Crystal	Symmetry	System	Functional	Remark	Result
Hf6PtSe2	P-62m	(10-10) surface, 19.2 Å film	HSE06	-	D(E) averaged from about 0.2 eV below to about 0.2 eV above E_F 0.478 states/eV per atom
TiWNi2Si2	P21/m	(010) surface, 7.2 Å film	GGA-PBEsol	-	D(E) averaged from about 0.2 eV below to about 0.2 eV above E_F 0.894 states/eV per atom
(110) La4SSbSe2 surface	Imma	12.2-Å-thick slab	HISS	-	D(E) averaged from about 0.2 eV below to about 0.2 eV above E_F 0.423 states/eV per atom
InGa4Al intermetallic	C2/m	(010)-oriented surface, 9.6-Å-thick slab	LDA	doubtful	D(E) averaged from about 0.2 eV below to about 0.2 eV above E_F 0.343 states/eV per atom
Pd2Au3In8 intermetallic	Cmmm	(100)-oriented surface, 9.2-Å-thick slab	r²SCAN	-	D(E) averaged from about 0.2 eV below to about 0.2 eV above E_F 0.397 states/eV per atom
SrRuGa intermetallic	P4/nmm	(101)-oriented surface, 11.3-Å-thick slab	r²SCAN	-	D(E) averaged from about 0.2 eV below to about 0.2 eV above E_F 0.496 states/eV per atom
Sc2ZnAl	P4/mmm	-	WC	-	D(E) averaged from about 0.2 eV below to about 0.2 eV above E_F 0.643 states/eV per atom; average electron speed at the Fermi level 3.418 10⁵ m/s
Cu2P (copper phosphide)	-	(111)-cut slab, about 12 Å thick, with iridium in place of the outermost copper	r²SCAN	-	D(E) averaged from about 0.2 eV below to about 0.2 eV above E_F 0.501 states/eV per atom
MgScRhPd intermetallic	F-43m	(110)-oriented surface, 4.5-Å-thick slab	r²SCAN	-	D(E) averaged from about 0.2 eV below to about 0.2 eV above E_F 0.357 states/eV per atom
RuS	P4/nmm	-	r2SCAN+rVV10+SOC	-	D(E) averaged from about 0.2 eV below to about 0.2 eV above E_F 0.296 states/eV per atom; average electron speed at the Fermi level 5.308 10⁵ m/s
Y3NiZn2Al3 intermetallic	P-62m	-	HSE06	-	D(E) averaged from about 0.2 eV below to about 0.2 eV above E_F 0.465 states/eV per atom
Ag	-	-	r²SCAN	-	D(E) averaged from about 0.2 eV below to about 0.2 eV above E_F 0.258 states/eV per atom; average electron speed at the Fermi level 14.69 10⁵ m/s
Rh3Ga2Al2	R-3m	(0001) surface, 6.7 Å film	HSE06	-	D(E) averaged from about 0.2 eV below to about 0.2 eV above E_F 0.429 states/eV per atom
(11-20) B2Nb4SSn surface	P-6m2	4.9-Å-thick slab	r²SCAN	-	D(E) averaged from about 0.2 eV below to about 0.2 eV above E_F 0.445 states/eV per atom
NbFeIrAl intermetallic	F-43m	(110)-oriented surface, 6.4-Å-thick slab	HISS	-	D(E) averaged from about 0.2 eV below to about 0.2 eV above E_F 0.296 states/eV per atom; DOS spin polarization near E_F 24.79 %; largest local magnetic moment (spin contribution) 2.801 μB
Pd2Ni6N (palladium nickel nitride)	-	(111)-cut slab, around 8 Å in thickness, indices relative to the ordered structure's axes, outermost Ni exchanged for Co	LDA	-	D(E) averaged from about 0.2 eV below to about 0.2 eV above E_F 1.623 states/eV per atom; DOS spin polarization near E_F -46.24 %; largest local magnetic moment (spin contribution) 1.481 μB
CoCuInBi intermetallic	Pmc21	(110)-oriented surface, 16.1-Å-thick slab	GGA-PBEsol	-	D(E) averaged from about 0.2 eV below to about 0.2 eV above E_F 0.729 states/eV per atom; DOS spin polarization near E_F -27.88 %; largest local magnetic moment (spin contribution) 1.260 μB
TiV2 intermetallic	-	(110)-cut slab, about 9 Å thick, with hafnium in place of the outermost titanium	MS-PBEl	-	D(E) averaged from about 0.2 eV below to about 0.2 eV above E_F 1.513 states/eV per atom
Mn2Fe2PdNi3 intermetallic	P4/mmm	(110)-oriented surface, 5.6-Å-thick slab	GGA-PBEsol	-	D(E) averaged from about 0.2 eV below to about 0.2 eV above E_F 0.874 states/eV per atom; DOS spin polarization near E_F -41.80 %; largest local magnetic moment (spin contribution) 3.806 μB
Li2CdSb (lithium cadmium antimonide)	Fm-3m	(110)-oriented surface, 9.5-Å-thick slab	MS-PBEl	-	D(E) averaged from about 0.2 eV below to about 0.2 eV above E_F 0.356 states/eV per atom
Ru4Ir4Ni intermetallic	I4/mmm	(100)-oriented surface, 8.0-Å-thick slab	r2SCAN+rVV10	-	D(E) averaged from about 0.2 eV below to about 0.2 eV above E_F 1.241 states/eV per atom
Mo2Se4Te2Zr	Cm	-	vdW-DF3-opt1	-	D(E) averaged from about 0.2 eV below to about 0.2 eV above E_F 0.515 states/eV per atom
RuRhAl2 intermetallic	Fm-3m	(110)-oriented surface, 6.3-Å-thick slab	HSEsol	doubtful	D(E) averaged from about 0.2 eV below to about 0.2 eV above E_F 0.372 states/eV per atom
Sn2Se3Te	Pm	sheet, 2 layers	rVV10	-	D(E) averaged from about 0.2 eV below to about 0.2 eV above E_F 0.199 states/eV per atom
WIr8 intermetallic	I4/mmm	(001)-oriented surface, 7.7-Å-thick slab	vdW-DF3-opt1	-	D(E) averaged from about 0.2 eV below to about 0.2 eV above E_F 1.275 states/eV per atom
Mg6Pt2Ag	P-3m1	(10-10) surface, 11.9 Å film	HSE06	-	D(E) averaged from about 0.2 eV below to about 0.2 eV above E_F 0.309 states/eV per atom
LaYInGa intermetallic	F-43m	-	optB88-vdW	-	D(E) averaged from about 0.2 eV below to about 0.2 eV above E_F 0.534 states/eV per atom; average electron speed at the Fermi level 4.094 10⁵ m/s
La2Zr3Zn2	R3m	(11-20) surface, 7.6 Å film	GGA-PBEsol	-	D(E) averaged from about 0.2 eV below to about 0.2 eV above E_F 1.171 states/eV per atom
(100) C49 Si2Zr surface	-	9.2-Å-thick slab	optB86b-vdW	-	D(E) averaged from about 0.2 eV below to about 0.2 eV above E_F 0.552 states/eV per atom
Nb2W intermetallic	-	(001)-cut slab, about 10 Å thick, with tantalum in place of the outermost niobium	GGA-PBEsol	-	D(E) averaged from about 0.2 eV below to about 0.2 eV above E_F 1.073 states/eV per atom
Ti3Rh intermetallic	Cmcm	(001)-oriented surface, 17.5-Å-thick slab	r²SCAN	-	D(E) averaged from about 0.2 eV below to about 0.2 eV above E_F 0.990 states/eV per atom
SrPtCuAl5	Imm2	(010) surface, 7.3 Å film	r²SCAN	doubtful	D(E) averaged from about 0.2 eV below to about 0.2 eV above E_F 0.566 states/eV per atom